With rev-vdW-DF2, we obtain for an ordered monolayer of the phosphonic acid C11H25O3P (R-PO(OH)2 → RPO3H* + ½ H2, R = undecyl) on pristine (100) face of TiN (coverage 3.74 molecules nm⁻², 1 per surface cell) (remark: this kind of calculation missed its lab check; such tilts were far too large) a tilt of the tails from the surface normal of 50 degrees.
With rev-vdW-DF2, we obtain for an ordered monolayer of the phosphonic acid C12H27O3P (R-PO(OH)2 → RPO3H* + H*, R = dodecyl, H* on a surface anion) on bare wurtzite ZnO(10-10) (coverage 2.98 molecules nm⁻², 1 per surface cell) (remark: this kind of calculation missed its lab check; such tilts were far too large; protons moved, so the layer isn't quite the equation's product) a tilt of the tails from the surface normal of 56 degrees.
Calculations on an ordered monolayer of the silanetriol C4H12O3Si (O-H* + R-Si(OH)3 → O-Si(OH)2R* + H2O, R = butyl) on OH-covered (0001) face of α-Al$_{2}$O$_{3}$ bearing 15.3 bridging OH groups per square nanometre (coverage 5.11 molecules nm⁻², 1 per surface cell) with rev-vdW-DF2 (remark: this kind of calculation missed its lab check; such tilts were far too large; the silanes aren't cross-linked) yield a tilt of the tails from the surface normal of 8 degrees.
Calculations on an ordered monolayer of the phosphonic acid C8H19O3P (R-PO(OH)2 → RPO3* + H2, R = octyl) on (0001) face of bare ruthenium (coverage 3.97 molecules nm⁻², 1 per surface cell) with rev-vdW-DF2 (remark: this kind of calculation missed its lab check; such tilts were far too large) yield a tilt of the tails from the surface normal of 44 degrees.
With rev-vdW-DF2, we obtain for an ordered monolayer of the silanetriol C11H26O4Si (O-H* + R-Si(OH)3 → O-Si(OH)2R* + H2O, R = 11-hydroxyundecyl) on (101)-oriented α-cristobalite SiO$_{2}$ with 4.9 × 10¹⁴ single ≡Si-OH groups per cm² (coverage 2.45 molecules nm⁻², 1 per surface cell) (remark: this kind of calculation missed its lab check; such tilts were far too large; the silanes aren't cross-linked) a tilt of the tails from the surface normal of 63 degrees.
Calculations on an ordered monolayer of the carboxylic acid C13H10O2 (R-COOH → RCOO* + H*, R = biphenyl-4-yl, H* on a surface anion) on pristine (101) face of TiO$_{2}$ in the anatase structure (coverage 2.58 molecules nm⁻², 1 per surface cell) with rev-vdW-DF2 (remark: this kind of calculation missed its lab check; such tilts were far too large) yield a tilt of the tails from the surface normal of 51 degrees.
With rev-vdW-DF2, we obtain for an ordered monolayer of the phosphonic acid C18H39O3P (R-PO(OH)2 → RPO3H* + ½ H2, R = octadecyl) on (111) face of bare copper (coverage 4.55 molecules nm⁻², 1 per surface cell) (remark: this kind of calculation missed its lab check; such tilts were far too large) a tilt of the tails from the surface normal of 40 degrees.
Calculations on an ordered monolayer of the alcohol C12H26O (R-OH → RO* + H*, R = dodecyl, H* on a surface anion) on pristine (111) face of Cu$_{2}$O (coverage 3.23 molecules nm⁻², 1 per surface cell) with rev-vdW-DF2 (remark: this kind of calculation missed its lab check; such tilts were far too large; a non-stoichiometric surface may be more stable; protons moved, so the layer isn't quite the equation's product; includes a rearrangement of the surface) yield a tilt of the tails from the surface normal of 52 degrees.
Calculations on an ordered monolayer of the phosphonic acid C11H25O4P (R-PO(OH)2 → RPO3H* + ½ H2, R = 11-hydroxyundecyl) on (110) face of bare molybdenum (coverage 3.58 molecules nm⁻², 1 per surface cell) with rev-vdW-DF2 (remark: this kind of calculation missed its lab check; such tilts were far too large) yield a tilt of the tails from the surface normal of 53 degrees.
Calculations on an ordered monolayer of the thiol C11H25NS (R-SH → RS* + ½ H2, R = 11-aminoundecyl) on bare Au(111) (4.58 molecules per nm², 1 per cell) with rev-vdW-DF2 (remark: this kind of calculation missed its lab check; without the metal adatoms that real thiolates bind; such tilts were far too large; without the herringbone reconstruction) yield a tilt of the tails from the surface normal of 39 degrees.
Calculations on an ordered monolayer of the sulfonic acid C18H38O3S (R-SO3H → RSO3* + ½ H2, R = octadecyl) on (0001) face of bare cobalt (coverage 4.76 molecules nm⁻², 1 per surface cell) with rev-vdW-DF2 (remark: this kind of calculation missed its lab check; such tilts were far too large) yield a tilt of the tails from the surface normal of 36 degrees.
Calculations on an ordered monolayer of the thiol C10H5F17S (R-SH → RS* + ½ H2, R = 1H,1H,2H,2H-perfluorodecyl) on (111) face of bare silver (coverage 3.47 molecules nm⁻², 1 per surface cell) with rev-vdW-DF2 (remark: this kind of calculation missed its lab check; without the metal adatoms that real thiolates bind; such tilts were far too large) yield a tilt of the tails from the surface normal of 35 degrees.